Simulation summary

GGA-PBEsol run on KTiTe₂ in R3m, No. 160 finished: wavenumber of the lowest-lying optical phonon at the Brillouin zone centre (negative if imaginary) = 93.12 cm⁻¹
r²SCAN run on ZrPd₂O₆ in P3̄1m, No. 162 finished: m_e* = 0.84 m_0
r²SCAN run on ZrVNi₂Ge₄ in P4mm, No. 99 finished: heat of formation = -0.40 eV atom⁻¹
LDA run on ScPtAuCu in Pmmm, No. 47, +0.75% biaxial strain parallel to (001) finished: electronic density of states near the Fermi level (within about 0.2 eV) = 0.705 states/eV per atom, average band velocity magnitude at E_F = 3.673 10⁵ m/s